Computed values

With r²SCAN+rVV10, we obtain for GaPTeSe₃ (P1, no. 1) a computed smallest direct gap of 1.54 eV and a bandgap calculated with spin–orbit coupling (SOC) of 1.08 eV.
Calculations on BaNiRu2O8 (C2/m) with HSE06 yield a computed smallest direct gap of 2.14 eV.
Calculations on C₁₅H₁₁IO₄ (P-1, no. 2) with HSE06 yield a computed smallest direct gap of 3.70 eV, a bandgap calculated with spin–orbit coupling (SOC) of 3.59 eV and a computed smallest same-k valence-to-conduction gap with SOC of 3.62 eV.
With HSE06, we obtain for OsFeRaO₆ (P312, no. 149) a computed smallest direct gap of 1.31 eV.
With HSE06, we obtain for Ga₂HgI₂ (R-3m, no. 166) a computed smallest direct gap of 1.78 eV, a bandgap calculated with spin–orbit coupling (SOC) of 0.37 eV and a computed smallest same-k valence-to-conduction gap with SOC of 1.61 eV.
Calculations on CdLiPSe₄ (I-4, no. 82) with HSE06 yield a computed smallest direct gap of 3.09 eV and a bandgap calculated with spin–orbit coupling (SOC) of 2.76 eV.
Calculations on MnSrOS (Cmc2₁, no. 36) with HSE06 yield a computed smallest direct gap of 3.74 eV.
With HSE06, we obtain for C₁₉H₁₄N₂ (P-1, no. 2) a computed smallest direct gap of 3.48 eV and a bandgap calculated with spin–orbit coupling (SOC) of 3.41 eV.
With HSE06, we obtain for In₂ZnRbBr₅ (I4/mcm, no. 140) a computed smallest direct gap of 2.72 eV and a bandgap calculated with spin–orbit coupling (SOC) of 2.65 eV.
Calculations on V₄GaLiO₈ (I-4, no. 82) with HSE06 yield a computed smallest direct gap of 2.87 eV.
Calculations on CaBa₂TeO₆ (Fm-3m, no. 225) with HSE06 yield a computed smallest direct gap of 5.22 eV, a bandgap calculated with spin–orbit coupling (SOC) of 5.22 eV and a computed smallest same-k valence-to-conduction gap with SOC of 5.22 eV.
Calculations on OsBaO₄I (C2/m, no. 12) with r²SCAN+rVV10 yield a computed smallest direct gap of 0.55 eV and a bandgap calculated with spin–orbit coupling (SOC) of 0.51 eV.